Calculated properties

Al4CuIr2 (R-3m), (10-11) surface plane, 10.8 Å thick by r²SCAN+D3(BJ)+SOC → density of states N(E) averaged over approximately EF ± 0.2 eV 0.354 states/eV per atom